First-principles data

ordered Sr0.5Ca0.5 (space group Pm-3m, #221)
functional: PBEsol
remark: doubtful
density of states within about 0.4 eV of the Fermi level: 1.355 states/eV per atom

W2MoS4Se2 (space group Cm, #8), nanosheet, 2L
functional: rev-vdW-DF2
remark: doubtful
ionization energy: 5.56 eV

ordered In0.5Ga0.5S (space group R3m, #160), nanosheet, 4L
functional: PBEsol+D3
calculated smallest direct gap: 0.726 eV

NiPdMn2 (space group I4/mmm, #139)
functional: PBEsol
remark: not the ground state; doubtful: the cell and its end members may not have kept one structure
energy of mixing from NiMn and PdMn in the Pm-3m structure: 47.59 meV/atom